Calculated properties

An In atom (bonded to 6 O at 2.09 to 2.53 Å) in amorphous In2O3 (defect-free, quenched sample 6) was studied in HSE06 on r2SCAN geometries (remark: such values missed their lab check, which had only other elements; a learned potential made the glass), where its quadrupole coupling C_Q of ¹¹⁵In equals 344 MHz.
the gas-phase silylation MoCp2Cl2 + SiH4 → Mo(SiH3)CpCl2 + CpH was studied in ωB97X-D3(BJ), where its Mo-Si distance (new bond in the first product) equals 2.50 Å, its Mo-Si Mayer bond order (new bond in the first product) equals 0.93, its Hirshfeld charge on the Mo in the first product equals 0.44 e, its H-C distance (new bond in the second product) equals 1.11 Å and its H-C Mayer bond order (new bond in the second product) equals 0.92.